Computed values

Ni2B (101) (space group I4/mcm), 8.1 Å thin film by DFT (LDA) => DOS within ~0.2 eV of E_F 0.634 states/eV per atom
TiSi (space group Cmmm) by DFT (PBEsol) => DOS within ~0.2 eV of E_F 0.566 states/eV per atom
Ag3Pd (100) (space group Pnnm), 5.0 Å thin film by DFT (PBE) => DOS within ~0.2 eV of E_F 0.352 states/eV per atom
VO2(R), (100) surface, 11.5 Å thin film by DFT (PBE) => DOS within ~0.2 eV of E_F 0.459 states/eV per atom, spin polarization ratio near the Fermi energy 96.52 %, largest on-site spin moment 1.300 Bohr magnetons
PbSiGe2 (11-20) (space group R3m), 6.3 Å thin film by DFT (PBEsol) => DOS within ~0.2 eV of E_F 0.504 states/eV per atom
Ag3Mg, (111) slab, roughly 9 Å in thickness, outermost Ag sites occupied by Li by DFT (PBEsol) (remark: doubtful) => DOS within ~0.2 eV of E_F 0.467 states/eV per atom
Re2Ta (110) (space group I4/mmm), 11.1 Å thin film by DFT (PBE) => DOS within ~0.2 eV of E_F 0.890 states/eV per atom
Co, (001) slab, ca. 10 Å thick by rVV10 => DOS within ~0.2 eV of E_F 1.116 states/eV per atom, spin polarization ratio near the Fermi energy -73.27 %, largest on-site spin moment 1.814 Bohr magnetons